Simulation summary

FePdSb (No. 129), parallel spin configuration by HSE12 → density of states within about 0.4 eV of the Fermi level 0.313 states/eV per atom, spin polarisation near the Fermi level -18.99 %, largest spin moment on one atom 3.297 μB
TaMnCoRh (No. 119) by TM → density of states within about 0.4 eV of the Fermi level 0.952 states/eV per atom, largest spin moment on one atom 2.432 μB
Ta<sub>5</sub>VPt<sub>2</sub> (No. 115), FM state by TM → density of states within about 0.4 eV of the Fermi level 0.981 states/eV per atom, spin polarisation near the Fermi level 7.51 %, largest spin moment on one atom 0.656 μB
YZnSb (No. 194) by hybrid DFT (HSE06) → density of states within about 0.4 eV of the Fermi level 0.472 states/eV per atom
Ba<sub>4</sub>ZnAg<sub>2</sub>Al (No. 5) by DFT (PBEsol) → density of states within about 0.4 eV of the Fermi level 0.867 states/eV per atom, energy relative to the Pmm2 order with 50% unlike pairs -1.343 meV/atom
Ba<sub>2</sub>Fe<sub>2</sub>O<sub>7</sub> (No. 227), in the Ba<sub>2</sub>Ru<sub>2</sub>O<sub>7</sub> lattice by DFT (PBEsol) → density of states within about 0.4 eV of the Fermi level 0.586 states/eV per atom, spin polarisation near the Fermi level 5.90 %, largest spin moment on one atom 2.419 μB
In4SnSe8 (R3m) by r2SCAN-L → density of states within about 0.4 eV of the Fermi level 0.420 states/eV per atom
Cu<sub>2</sub>HgSiSeTe<sub>3</sub> (No. 9) by r2SCAN-L → density of states within about 0.4 eV of the Fermi level 0.321 states/eV per atom
Ba<sub>3</sub>Sr<sub>3</sub>Ir<sub>3</sub>Al<sub>2</sub>Ga (No. 8), uniaxially strained by +1.6% along [010] by DFT (PBEsol) → density of states within about 0.4 eV of the Fermi level 0.830 states/eV per atom, energy relative to the unstrained cell 0.512 meV/atom, uniaxial stress, positive in tension 0.390 GPa
FeCo<sub>9</sub>Pt<sub>2</sub> (No. 156), ε<sub>biax</sub> = +3% in the (11-20) plane by hybrid DFT (HSE06) (remark: doubtful: the cells may be in different spin or electronic states, so their differences needn't come from the stated change) → density of states within about 0.4 eV of the Fermi level 0.314 states/eV per atom, spin polarisation near the Fermi level -26.75 %, largest spin moment on one atom 3.171 μB
CdSnAs<sub>2</sub> (No. 40), ε<sub>biax</sub> = +0.75% in the (001) plane by DFT (r2SCAN) → density of states within about 0.4 eV of the Fermi level 0.106 states/eV per atom, energy relative to the unstrained cell 0.528 meV/atom, mean in-plane stress, positive in tension 0.466 GPa
PbGe<sub>8</sub>C<sub>7</sub> (No. 156) by r2SCAN+rVV10 → density of states within about 0.4 eV of the Fermi level 0.200 states/eV per atom
Ba8Cu3Ag3Zn2 (P1) by HSEsol → density of states within about 0.4 eV of the Fermi level 0.636 states/eV per atom
TiMo<sub>2</sub>Co (No. 44), spin spiral, turn angle 90° by DFT (PBEsol) → density of states within about 0.4 eV of the Fermi level 1.010 states/eV per atom, largest spin moment on one atom 1.007 μB, energy relative to the parallel start -3.154 meV per Co atom
AlCrRh<sub>4</sub>Ga<sub>2</sub> (No. 123) by MS-PBEl → density of states within about 0.4 eV of the Fermi level 0.481 states/eV per atom, largest spin moment on one atom 2.968 μB
La<sub>2</sub>BiTe (No. 67) by WC → density of states within about 0.4 eV of the Fermi level 0.524 states/eV per atom
Te<sub>3</sub>MoO<sub>12</sub> (No. 47), in the W<sub>3</sub>MoO<sub>12</sub> lattice by DFT (PBEsol) → density of states within about 0.4 eV of the Fermi level 0.300 states/eV per atom
Ni<sub>5</sub>AgCu<sub>4</sub>Bi<sub>2</sub> (No. 8) by SOGGA → density of states within about 0.4 eV of the Fermi level 0.622 states/eV per atom
Zr4AlIn (Pmmn) by HSE12s → density of states within about 0.4 eV of the Fermi level 0.784 states/eV per atom
In<sub>2</sub>SbAs (No. 187) by AM05 → density of states within about 0.4 eV of the Fermi level 0.456 states/eV per atom
Zr<sub>2</sub>FeIr (No. 123), ↑↑↓ by DFT (r2SCAN) → density of states within about 0.4 eV of the Fermi level 0.739 states/eV per atom, spin polarisation near the Fermi level -6.68 %, largest spin moment on one atom 2.271 μB
Ca<sub>3</sub>Cu<sub>2</sub>Be<sub>2</sub>P<sub>4</sub> (No. 164) by DFT (r2SCAN) → density of states within about 0.4 eV of the Fermi level 0.135 states/eV per atom, shear modulus (Hill average) 57.46 GPa, Young's modulus (Hill average) 140.1 GPa, elastic constant C11 182.5 GPa, elastic constant C12 46.86 GPa, elastic constant C13 40.82 GPa
PtAg (No. 59) by HSEsol → density of states within about 0.4 eV of the Fermi level 0.317 states/eV per atom
Ca2CoCuO4 (Immm), Immm order with 100% unlike pairs by HSEsol → density of states within about 0.4 eV of the Fermi level 0.069 states/eV per atom, spin polarisation near the Fermi level -97.45 %, largest spin moment on one atom 2.576 μB